Simulation summary

Calculations on an In atom (bonded to 5 O at 2.07 to 2.26 Å) in a-InGaZnO<sub>4</sub> model prepared by cooling at 3 K/ps (quenched structure 8, no defects) with LAK on r2SCAN geometries (remark: such values missed their lab check, which had only other elements; a learned potential made the glass; the sign means little, as η is near 1) yield a ¹¹⁵In NMR quadrupolar coupling parameter C_Q of 148 MHz.

Calculations on the reaction EtOH → OEt* + H* (by O-H scission, opening one of the surface's Si-O bonds; EtOH = ethanol) on methylated amorphous SiO<sub>2</sub> with 2.8 Si-CH<sub>3</sub>/nm² and 1.4 OH/nm² (model of SiOCH) (cell footprint 1.45 nm², gas pressure set to 10 Pa) with transition-state theory on HSE06-D3(BJ)//r2SCAN+rVV10 (remark: r2SCAN+rVV10 missed its lab check on sticking probabilities; one patch of a glass that a learned potential made; the slab may have a lower form) yield an Arrhenius activation energy E<sub>a</sub> with the adsorbed state as initial state, T = 250 °C of 0.82 eV, a common logarithm of the forward reaction rate coefficient (per second, from the adsorbed state) at 250 °C of 3.7, a log k<sub>b</sub> (base 10, backward reaction, s⁻¹) at 250 °C of 3.9 and a log10 of the forward rate per site in s⁻¹ at 250 °C, ignoring the reverse reaction of -1.9.